Computed values

Q: What does optB88-vdW//r2SCAN+rVV10 give for the reaction [C2F3O2]* + HfCp(NMe2)3 → NMe2* + [C2F3O2]Hf(C5H5)(NMe2)2 (HfCp(NMe2)3 = (cyclopentadienyl)tris(dimethylamido)hafnium) at a full inhibitor layer of CF3COOH (bound by CF3COOH + OH* → C2O2F3* + H2O; 3.4 per nm²), less one molecule per cell, on a-SiO2 with an OH site density of 4.1 sites/nm² (supercell area of 1.45 nm²) (remark: not checked against measurements; one patch of a glass that a learned potential made; the slab has a lower form)?
A: The transition-state energy (relative to the separated reactants) is 0.45 eV, the activation barrier (from the adsorbed state) is 1.55 eV, the reaction energy (from the separated reactants to the adsorbed products) is -1.76 eV and the reaction energy (from the separated reactants to the separated products) is -0.79 eV.